Simulation summary

r2SCAN predicts that an O atom (bonded to 1 In, 1 Ga and 1 Zn; 3.91 Å from the defect) at interstitial H (charge -1; as a hydroxyl; nearest metals Zn at 2.2 Å, Ga at 2.4 Å, Ga at 2.6 Å, In at 2.7 Å and Ga at 3.1 Å) in amorphous InGaZnO4 (remark: not checked against measurements; a learned potential made the glass; the structure isn't a minimum in HSE06; metals trap two of the electrons, and in HSE06 such forms are almost never as stable as charge +1; includes a lasting rearrangement of the glass; without the cell's charged background, about 0.2 eV higher per unit of positive charge; with the core hole its sign may differ) has an O 1s binding energy shift in the initial-state approximation, relative to the O mean in the pristine film of 0.00 eV and an initial-state oxygen 1s core-electron binding energy minus that of the same atom without the defect of 0.15 eV. r²SCAN-D4/SMD//B3LYP-D4 with 12 explicit outer waters predicts that the loss of H⁺ from [Ru(NH3)3(H2O)3]²⁺ to form [Ru(NH3)3(OH)(H2O)2]⁺ in aqueous solution (remark: the same calculation in ωB97M-V/SMD missed its lab check; the method's mean absolute error on like measurements is 2.6 log units) has an ionisation constant pKa at 25 °C of 7.0. binary-encounter-Bethe (BEB) theory on Hartree-Fock orbitals with an ωB97M-V threshold gives gaseous Nb(OEt)2 (name: diethoxoniobium) (remark: not checked against measurements; Hartree-Fock's electronic state may differ from DFT's) a k_ion (Maxwellian electrons, kBT = 2 eV) of 1.1e-15 m³/s, a k_ion (Maxwellian electrons, kBT = 3 eV) of 5.8e-15 m³/s, a k_ion (Maxwellian electrons, kBT = 5 eV) of 2.9e-14 m³/s and a k_ion (Maxwellian electrons, kBT = 10 eV) of 1.3e-13 m³/s. r2SCAN predicts that a vacant Ru site in amorphous Ru37Ta37N26 (arithmetic mean over sites) (remark: not checked against measurements; a learned potential made the glass; only 2 sites gave a value; sites were chosen for an easy hop of the host's atom) has a jump barrier of a neighbouring Ru atom into the vacant site of 1.46 eV. rev-vdW-DF2//r²SCAN+rVV10 predicts that the reaction Mo(MeCp)(CO)2(NO) → Mo(MeCp)(CO)(NO)* + CO (Mo(MeCp)(CO)2(NO) = dicarbonyl(methylcyclopentadienyl)(nitrosyl)molybdenum) on Cu2O(100) with 5.6 bridging OH/nm² (model of native copper oxide) (simulation cell cross-section 1.43 nm²) (remark: not checked against measurements) has an energy of the adsorbed products relative to the separated reactants of 0.29 eV, a reaction energy including product desorption, relative to the separated reactants of 0.48 eV and an energy of desorption of the volatile product of 0.19 eV. rev-vdW-DF2 gives NO on Ru(0001) (cell cross-section 1.02 nm^2) (remark: lies above a mixture of thinner and denser layers in rev-vdW-DF2) a work function at an adsorbate density of 5.9 nm⁻² of 6.42 eV and an average net Bader charge on each adsorbate at 5.9 nm^-2 of -0.55 e. binary-encounter-Bethe (BEB) theory on Hartree-Fock orbitals with an ωB97M-V threshold predicts that gaseous Au(NH3) (name: amminegold) (remark: not checked against measurements; Hartree-Fock's electronic state may differ from DFT's) has a k_ion (Maxwellian electrons, kBT = 2 eV) of 9.4e-16 m³/s, a k_ion (Maxwellian electrons, kBT = 3 eV) of 4.7e-15 m³/s, a k_ion (Maxwellian electrons, kBT = 5 eV) of 2.1e-14 m³/s and a k_ion (Maxwellian electrons, kBT = 10 eV) of 8.4e-14 m³/s. DD-r²SCAN predicts that an Ag substitutional on Hf in monoclinic HfO2 (lowest-energy configuration for each charge state) (remark: not checked against measurements) has a minimum eigenvalue of the elastic dipole tensor P(q = -1), electron chemical potential at the VBM (positive for a defect that expands the host) of 0.2 eV, an elastic dipole tensor, middle principal component, q = -1, EF at VBM, positive if the defect expands the lattice of 4.8 eV and a largest eigenvalue of the defect force-dipole tensor at charge -1, with the Fermi level at the valence band edge (positive when the defect expands the lattice) of 10.7 eV. ωB97X-D3(BJ) gives the gas-phase ligand exchange Co(CH2CHCH2)(CO)3 + SiH3N(CH3)2 → Co(N(CH3)2)(CO)3 + SiH3CH2CHCH2 (remark: a ground state's spin is unsure) an entropy change of the reaction at 298 K and 1 bar of 53.6 J/(mol K) and a ΣZPE(products) − ΣZPE(reactants) of -13.0 kJ/mol. ωB97M-V//ωB97X-D3(BJ) gives the gas-phase silylation ZrCl4 + Si2H6 → Zr(SiH3)Cl3 + SiH3Cl (remark: not checked against measurements) a 298 K activation enthalpy for the singlet channel measured from the separated-reactant asymptote of 145.3 kJ/mol. CCSD(T)-corrected RPA+rSE//r²SCAN+rVV10 gives TiCl4 on 1 ML H-capped 4H-SiC(0001) (one H atop each top Si) (intact molecule, surface coverage 1.02 nm^-2) (remark: not checked against measurements; the cluster correction is less sure than usual) an adsorption energy E_ads (negative = exothermic) of -0.30 eV. PBE0-D3(BJ)//ωB97X-D3(BJ) gives the gas-phase DEA reaction SnH3Br + e⁻ → SnH3 + Br⁻ (remark: not checked against measurements) a minimum energy thermochemically required for the reaction at 0 K of 0.13 eV. Experimentally, Si (Fd-3m) has a defect level above the valence band of 0.24 eV (for Ta, double donor, interstitial). HISS predicts that Ta in an interstitial position in diamond cubic Si (Fd-3m, No. 227) (M_tot = 3 μ_B at q = +2, M_tot = 2 μ_B at q = +1) (remark: the spin is unsure; this method missed its lab check) has a (+2/+1) defect level above the top of the valence band of 0.49 eV and a (+2/+1) defect level below the bottom of the conduction band of 0.93 eV. HSE06-D3(BJ)//r²SCAN+rVV10 with a CCSD(T) cluster correction gives the etch step (*O)3Ti(OH) + HF(g) → (*O)3TiF + H2O(g) (HF replacing OH; Ti in place of the reacting Si atom) on α-cristobalite SiO2(101) with 4.9 single silanols per nm² (1.63 nm² cell) (remark: r2SCAN+rVV10 missed its lab check on barriers; a higher saddle may lie on the way; the saddle covers only a later part of the step; the saddle covers only part of the step) a reverse barrier height measured from the adsorbed product state of 0.19 eV. r²SCAN-D4//ωB97X-D3(BJ) predicts that the gas-phase dissociation TiFCl → TiCl + F (remark: not checked against measurements) has a bond dissociation energy at 0 K of 6.40 eV. detailed balance with unit sticking on optB88-vdW//rev-vdW-DF2 gives the SiH3N(CH3)2 adsorbate on the Si termination of TiSi(210) (axis convention b < c < a) (remark: the same calculation in rev-vdW-DF2 missed its lab check on binding energies) a log10 of the desorption rate constant in s⁻¹ at 200 °C of 2.5, a log10 of the desorption rate constant in s⁻¹ at 300 °C of 5.3 and a log10 of the desorption rate constant in s⁻¹ at 400 °C of 7.2.